Co$_{3}$RuSi$_{4}$ (cobalt ruthenium silicide) in R3 by DFT-PBEsol → length of lattice vector a 6.319 Å, c-axis lattice parameter 7.795 Å
CdSiNSb in P3m1 by DFT (r2SCAN) → length of lattice vector a 3.881 Å, c-axis lattice parameter 6.508 Å, crystal density 5.404 g/cm³, mean distance to the closest neighbouring atom 2.075 Å, minimum distance between any two atoms 1.694 Å
intermetallic RuNiAl$_{2}$ in P4/mmm by DFT-PBE → length of lattice vector a 3.002 Å, c-axis lattice parameter 5.727 Å, crystal density 6.877 g/cm³, mean distance to the closest neighbouring atom 2.560 Å, minimum distance between any two atoms 2.559 Å
HfWCN in P3m1 by DFT-PBEsol → length of lattice vector a 2.970 Å, c-axis lattice parameter 5.757 Å, crystal density 14.66 g/cm³, mean distance to the closest neighbouring atom 2.203 Å, average distance from W to its 6 nearest neighbors 2.175 Å
In$_{2}$AlAs$_{2}$Sb in Imm2 by DFT-PBEsol → length of lattice vector a 4.284 Å, unit-cell edge length b 4.317 Å, c-axis lattice parameter 18.33 Å
CuPt-ordered InGaP2 in R3m by DFT-PBE → length of lattice vector a 4.058 Å, c-axis lattice parameter 19.90 Å, crystal density 4.327 g/cm³, mean distance to the closest neighbouring atom 2.434 Å, average distance from P to its 4 nearest neighbors 2.487 Å
MgO in Fm-3m, F substituting for O, 1 in 16 by DFT-PBEsol → length of lattice vector a 4.258 Å, mean distance between the dopant and its 6 nearest neighbours 2.219 Å, lattice volume change on a per-atom basis 3.462 %
Cs2AgGaF6 in Fm-3m by DFT-PBE → length of lattice vector a 8.971 Å, crystal density 5.127 g/cm³, mean distance to the closest neighbouring atom 2.255 Å, minimum distance between any two atoms 1.950 Å
Al$_{3}$P$_{2}$As in P3m1 by DFT-PBEsol → length of lattice vector a 3.921 Å, c-axis lattice parameter 9.603 Å, crystal density 2.829 g/cm³, mean distance to the closest neighbouring atom 2.384 Å, minimum distance between any two atoms 2.371 Å
TiNbN$_{2}$ (titanium niobium nitride) in I4$_{1}$/amd by DFT-PBEsol → length of lattice vector a 4.299 Å, c-axis lattice parameter 8.592 Å, crystal density 7.059 g/cm³, mean distance to the closest neighbouring atom 2.116 Å, minimum distance between any two atoms 2.104 Å
RbWN$_{2}$F in P4/mmm, $\mathrm{C_{N}}$ center, 25% C doping by DFT (r2SCAN) → length of lattice vector a 3.998 Å, c-axis lattice parameter 4.408 Å, mean distance between the dopant and its 2 nearest neighbours 2.085 Å, lattice volume change on a per-atom basis 2.579 %
Ga$_{4}$Te$_{3}$S in P3m1, $\mathrm{Pb_{Ga}}$ center (site 1 of 4), (0001)-oriented, in-plane biaxial strain of -2%, 1 of 16 sites doped by PBE+D3(BJ) → length of lattice vector a 3.895 Å, c-axis lattice parameter 16.65 Å, mean distance between the dopant and its 4 nearest neighbours 2.842 Å, lattice volume change on a per-atom basis 0.317 %
Cd$_{3}$S$_{2}$Te in P3m1, -3% biaxial strain in the (0001) plane, indexed on the ordered cell by DFT (LDA) → length of lattice vector a 4.100 Å, c-axis lattice parameter 10.71 Å
InAlNSb in R3m, Si substituting for N, 1 in 7 by DFT (LDA) → length of lattice vector a 3.890 Å, c-axis lattice parameter 19.80 Å, d$_{avg}$ (doped site to nearest atom) 2.362 Å, lattice volume change on a per-atom basis 3.650 %
GeC in Cm by DFT (r2SCAN) → length of lattice vector a 5.590 Å, unit-cell edge length b 3.228 Å, c-axis lattice parameter 13.35 Å
TiPtSe2Te2 in Pm, Bi substituting for Te (next to 1 Pt and 2 Ti), 1 in 8 by PBE+D3(BJ) → length of lattice vector a 5.984 Å, unit-cell edge length b 3.673 Å, c-axis lattice parameter 6.213 Å, mean distance between the dopant and its 3 nearest neighbours 2.962 Å, lattice volume change on a per-atom basis 0.235 %